{"formula": "amorphous InGaZnO4 (cooled at 270 K/ps)", "case": "O atom (bonded to 1 In and 2 Ga; 3.05 Å from the defect) at interstitial H (charge +1; as a hydroxyl; nearest metals Ga at 2.3 Å, Zn at 2.5 Å, Zn at 2.7 Å, In at 2.8 Å and In at 3.5 Å)", "xc": "r²SCAN", "remark": "not checked against measurements; a learned potential made the glass; includes a lasting rearrangement of the glass; without the cell's charged background, about 0.2 eV higher per unit of positive charge; with the core hole its sign may differ", "initial-state O 1s core-level binding energy shift relative to the O average in the defect-free film [eV]": 0.30, "O 1s binding energy shift in the initial-state approximation, relative to the same atom without the defect [eV]": 0.01}